RPBE//r2SCAN+rVV10 run on bare (0001)-oriented α-Al2O3 substrate, reaction MoF6 → MoF5* + F* (dissociative adsorption), slab model with a 1.37 nm² lateral cell (remark: r2SCAN+rVV10 missed its lab check on barriers; a barrierless path may exist; a lower path may exist; other bonds change too; the path was followed in a higher electronic state; the saddle covers only part of the step; the saddle may be that of another motion) finished: activation energy of the reverse reaction = 3.16 eV
PBEsol on r2SCAN geometries run on W (space group Im-3m, cubic), zinc on a tungsten site at a coherent twin boundary (CTB) on (112) (remark: not checked against measurements) finished: ΔE_seg (site adjacent to the fault plane, nearest position, negative = segregation favored) = 0.104 eV, segregation energy at the lowest-energy site near the fault (negative = bound) = -0.312 eV
r2SCAN meta-GGA run on NiSi2 (space group Fm-3m), free-standing 1.02 nm diameter [110] nanowire, 24 atoms per repeat, as Ni8Si16, 300 K, current along the wire, by projection on atomic spheres finished: ballistic conductance fraction at undercoordinated sites = 89.0 %
HSE06 hybrid DFT run on 4H-CSi, substitutional B impurity at the C site neighboring an O interstitial defect, 4H polytype, charge +2, spin 1/2, on the quasi-cubic site of C, about Cs symmetry, nucleus: C with 4 Si at 1.86 to 1.91 Å, 3.13 Å from the atom with the most spin, mean of 2 alike finished: ¹³C hyperfine tensor eigenvalue with the smallest absolute value = 1.30 MHz, intermediate-magnitude principal value of the ¹³C hyperfine tensor = 1.49 MHz, largest-magnitude principal component of the carbon-13 HFC tensor = 13.6 MHz, core contribution to A_iso(¹³C) = -4.18 MHz
r2SCAN meta-GGA run on α-quartz SiO2 (space group P3221), Cd on Si's site, net spin 0 μB at charge 0 and 1 μB at charge -1 (remark: it has rearranged away from the named sites; a lower electronic state was found; such values missed their lab check) finished: Franck–Condon shift dFC in charge state 0, from the geometry of charge state -1 = 1.10 eV, Franck–Condon shift dFC in charge state -1, from the geometry of charge state 0 = 4.81 eV
HSE06 on r2SCAN geometries run on Si-substituted InP (F-43m, 3.7% Si occupancy on the In site, 7.3×10²⁰ cm⁻³), regular array of uncharged dopant atoms, r2SCAN+rVV10-optimized cell of the undoped host, spin-orbit effects omitted (remark: not checked against measurements) finished: free electrons per dopant = 1, theoretical EC − EV of the undoped host = 1.401 eV
transition-state theory on rev-vdW-DF2 with r2SCAN+rVV10's prefactor run on adsorbed Ni monomer on Si(100)-(2×1) with one H at each end of every surface dimer (remark: the same calculation in r2SCAN+rVV10 missed its lab check on barriers; the adatom is metastable, as it's lower once it enters or rearranges the surface; it lies within the top layers, so is no ordinary adatom) finished: k_hop per path along the easiest direction (T = 25 °C) = 1.5e-08 s⁻¹, k_hop per path along the easiest direction (T = 100 °C) = 0.00025 s⁻¹, k_hop per path along the easiest direction (T = 250 °C) = 16 s⁻¹, k_hop per path along the easiest direction (T = 400 °C) = 7100 s⁻¹
HSE06 on r2SCAN+rVV10 geometries run on wurtzite Al0.83Sc0.17N with Gd on 16.7% of the cation sites, stress-free, one quasi-random Al32Sc8Gd8N48 cell, lowest unconstrained path found for polarization reversal in 48 formula units (remark: not checked against measurements) finished: barrier height for polarization switching = 38.3 meV per formula unit
rev-vdW-DF2 run on I atom transfer from adsorbed Al(CH3)I2 to the Al-terminated θ-CuAl2(001) surface, leaving Al(CH3)I* (remark: this method puts whole depositions too far uphill) finished: reaction energy relative to isolated adsorbed species, without coadsorbate interactions = 0.05 eV
PBE0-D3(BJ)//ωB97X-D3(BJ) run on gas-phase dissociative ionization e⁻ + SnMe2F → SnMe2⁺ + F + 2 e⁻ (remark: not checked against measurements) finished: 0 K thermochemical threshold energy = 11.57 eV
HSE06 hybrid DFT run on interstitial Cl in amorphous In-Ga-Zn-O with an In:Ga:Zn atomic ratio of 1:1:2, mean over sites, Fermi level at the conduction band minimum, against ½Cl2 (remark: a learned potential made the glass; not checked against measurements) finished: formation energy of the defect in the -1 charge state = -0.98 eV
HSE06 hybrid DFT run on polar orthorhombic (Pca21) ZrO2 with Sn on 3.12% of the cation sites and uncompensated vacancies on 1.56% of the O sites, stress-free, one quasi-random Zr31SnO63 cell, single domain, axis 1 the long one and 3 along the polarization as counted from fluorite (remark: not checked against measurements) finished: piezoelectric modulus d33 = -1.0 pm/V, piezoelectric modulus d31 = -4.6 pm/V, piezoelectric modulus d32 = -3.1 pm/V, piezoelectric modulus d15 = -4.8 pm/V, piezoelectric modulus d24 = 7.7 pm/V, piezoelectric strain coefficient d33,f of a laterally clamped film, along c = -3.14 pm/V